DFT results

HSE06 hybrid DFT run on ZrAsBr, two-dimensional (2D) nanosheet finished: calculated band gap = 2.53 eV
DFT (PBEsol) run on Pb2ZrNbO6 (R3m) finished: calculated band gap = 0.00 eV
DFT (PBE) run on orthorhombic Ti2ZrHfSe8 (Pmm2, No. 25) finished: calculated band gap = 0.00 eV
GW (G₀W₀@PBE) run on α-SnS finished: calculated band gap = 1.27 eV [measured: band gap = 1.1 eV (herzenbergite, indirect)]
DFT (PBE) run on SnTi3Se8, two-dimensional (2D) nanosheet, -1% biaxial strain in its plane finished: calculated band gap = 0.00 eV
DFT (PBEsol) run on orthorhombic Ag2NiPd (Pmmm, No. 47), +1.6% biaxial strain in the (010) plane finished: calculated band gap = 0.00 eV
revPBE+D3 run on CuCd4P3 (P-6m2), at 1 GPa finished: calculated band gap = 0.00 eV
PBEsol+U run on spinel LiTi2O4 (Fd-3m), +1.5% biaxial strain in the (001) plane finished: calculated band gap = 0.00 eV